Crystal & Space group & Functional & Result \\
\hline
MnC4H4O4·4H2O & P-1, #2 & r²SCAN+U+rVV10 & E above hull 51 meV/atom; ρ 1.98 g/cm^3 \\
Co2NiSiO4 & Cm, #8 & r²SCAN+U & elastic stiffness constant C46 -21.6 GPa \\